Calculated properties

Calculations on SrTi2O5 (Pmmn) (temperature: 300) with DFT (r2SCAN) yield a r2SCAN-BTE phonon thermal conductivity at 300 K, maximised over all directions of 10.66 W m-1 K-1, a direction-averaged phonon thermal conductivity of the isotopically pure crystal at 300 K from the Boltzmann transport equation with r2SCAN of 7.07 W m-1 K-1, a four-phonon scattering rate of heat-carrying phonons normalized to their total rate at 300 K (Boltzmann equation, r2SCAN functional) of 5.1 %, a κ-weighted median phonon MFP (r2SCAN, BTE, 300 K) of 21.9 nm, a BTE-calculated LTC along the a axis at 300 K using r2SCAN of 6.15 W m-1 K-1 and a r2SCAN lattice thermal conductivity κ_L in the b direction at 300 K from the phonon Boltzmann equation of 10.66 W m-1 K-1.
Calculations on HfWRe2N6 (C2221) with DFT (r2SCAN) yield a r2SCAN-BTE phonon thermal conductivity at 300 K, maximised over all directions of 48.24 W m-1 K-1.
With DFT (r2SCAN), we obtain for Be2GeO4 (I-4, #82) (temperature: 300) a r2SCAN-BTE phonon thermal conductivity at 300 K, maximised over all directions of 58.89 W m-1 K-1, a direction-averaged phonon thermal conductivity of the isotopically pure crystal at 300 K from the Boltzmann transport equation with r2SCAN of 62.07 W m-1 K-1, a four-phonon scattering rate of heat-carrying phonons normalized to their total rate at 300 K (Boltzmann equation, r2SCAN functional) of 2.0 %, a κ-weighted median phonon MFP (r2SCAN, BTE, 300 K) of 218.7 nm, a BTE-calculated LTC along the a axis at 300 K using r2SCAN of 58.89 W m-1 K-1 and a r2SCAN lattice thermal conductivity κ_L in the b direction at 300 K from the phonon Boltzmann equation of 58.89 W m-1 K-1.
Calculations on LiSiBO4 (I-4, #82) (temperature: 300) with DFT (r2SCAN) yield a r2SCAN-BTE phonon thermal conductivity at 300 K, maximised over all directions of 28.30 W m-1 K-1, a direction-averaged phonon thermal conductivity of the isotopically pure crystal at 300 K from the Boltzmann transport equation with r2SCAN of 28.63 W m-1 K-1, a four-phonon scattering rate of heat-carrying phonons normalized to their total rate at 300 K (Boltzmann equation, r2SCAN functional) of 5.8 %, a κ-weighted median phonon MFP (r2SCAN, BTE, 300 K) of 43.4 nm, a BTE-calculated LTC along the a axis at 300 K using r2SCAN of 28.30 W m-1 K-1 and a r2SCAN lattice thermal conductivity κ_L in the b direction at 300 K from the phonon Boltzmann equation of 28.30 W m-1 K-1.